Calculated properties

1. AlBN2 (P-4m2): PET-MAD-S 1.6 (machine-learned potential) formation energy -1.1 eV/atom